First-principles data

## Pt(111) (clean surface), ordered monolayer of the thiol C12H23F3S (R-SH → RS* + ½ H2, R = 12,12,12-trifluorododecyl), grafting density 3.75 molecules/nm², 1 per simulation cell
optB88-vdW on rev-vdW-DF2 geometries results
remark: not checked against measurements; noisy by about 0.05 eV
WF of the uncoated surface: 5.98 eV

## Ta-terminated (0001) face of θ-TaN, ordered monolayer of the amine C4H11N (R-NH2 → RNH2*, R = butyl), grafting density 4.48 molecules/nm², 1 per simulation cell
r2SCAN+rVV10 on rev-vdW-DF2 geometries results
remark: not checked against measurements
WF of the uncoated surface: 5.25 eV

## bare Ta(110), ordered monolayer of the sulfonic acid C18H38O3S (R-SO3H → RSO3* + ½ H2, R = octadecyl), 4.35 molecules per nm², 1 per cell
optB88-vdW on rev-vdW-DF2 geometries results
remark: not checked against measurements; noisy by about 0.05 eV
WF of the uncoated surface: 4.99 eV

## Ir(111) (clean surface), ordered monolayer of the phosphonic acid C6H7O3P (R-PO(OH)2 → RPO3H* + ½ H2, R = phenyl), grafting density 4.49 molecules/nm², 2 per simulation cell
optB88-vdW on rev-vdW-DF2 geometries results
remark: not checked against measurements; noisy by about 0.05 eV
WF of the uncoated surface: 5.77 eV

## Al(111) (clean surface), ordered monolayer of the thiol C6H5F9S (R-SH → RS* + ½ H2, R = 1H,1H,2H,2H-perfluorohexyl), grafting density 2.9 molecules/nm², 1 per simulation cell
r2SCAN+rVV10 on rev-vdW-DF2 geometries results
remark: not checked against measurements
WF of the uncoated surface: 4.14 eV

## Au(111) (clean surface), ordered monolayer of the phosphonic acid C7H9O3P (R-PO(OH)2 → RPO3H* + ½ H2, R = benzyl), grafting density 3.43 molecules/nm², 1 per simulation cell
optB88-vdW on rev-vdW-DF2 geometries results
remark: not checked against measurements; noisy by about 0.05 eV; without the herringbone reconstruction
WF of the uncoated surface: 5.47 eV

## bare RuO2(110), ordered monolayer of the amine C18H39N (R-NH2 → RNH2*, R = octadecyl), 3.4 molecules per nm², 2 per cell
rev-vdW-DF2 results
remark: not checked against measurements; r2SCAN+rVV10's magnetism here may be an artefact
WF of the uncoated surface: 5.68 eV

## Cu(110) (clean surface), ordered monolayer of the carboxylic acid C5H10O2 (R-COOH → RCOO* + ½ H2, R = butyl), grafting density 3.72 molecules/nm², 1 per simulation cell
BEEF-vdW on rev-vdW-DF2 geometries results
remark: not checked against measurements
WF of the uncoated surface: 4.66 eV

## pristine (001) surface of β-Mo2N, ordered monolayer of the amine C18H39N (R-NH2 → RNH2*, R = octadecyl), grafting density 3.69 molecules/nm², 2 per simulation cell
optB88-vdW on rev-vdW-DF2 geometries results
remark: not checked against measurements; r2SCAN+rVV10's magnetism here may be an artefact; noisy by about 0.05 eV
WF of the uncoated surface: 4.15 eV

## Nb(110) (clean surface), ordered monolayer of the amine C4H11N (R-NH2 → RNH2*, R = butyl), grafting density 3.72 molecules/nm², 2 per simulation cell
optB88-vdW on rev-vdW-DF2 geometries results
remark: not checked against measurements; noisy by about 0.05 eV
WF of the uncoated surface: 4.70 eV